Calculated properties

Q: What does HSE06@PBE give for the (11$\bar{2}$0) GaAlAsSb surface (P3m1, no. 156) (8.3 Å thick film)?
A: The theoretical lowest direct band-gap energy E$_{dir}$ is 1.915 eV.

Task: estimate the PBEsol result for the (010) surface of Ga3AlP3As (Cm) (3.9 Å film).
Answer: theoretical lowest direct band-gap energy E$_{dir}$ 2.125 eV